Simulation summary

formula; symmetry; method; direct-transition absorption onset at α = 1 × 10⁴ cm⁻¹ [eV]; theoretical E_onset − E_g [eV]; direct-transition absorption onset at α = 10 × 10⁴ cm⁻¹ [eV]; direct absorption coefficient at 589 nm [per μm]; photovoltaic efficiency limit of a 0.5 μm film from direct optical transitions [%]
triclinic Hg2(H4TeO6)(H6TeO6)·2H2O; P-1; r2SCAN+rVV10 shifted to the HSE06 gap; 4.33; 0.05; 4.53; 0.00; 0.0
tetragonal ZnNiGeO4; P4122; r2SCAN+U shifted to the HSE06 gap; 4.50; 0.85; 5.09; 0.00; 0.0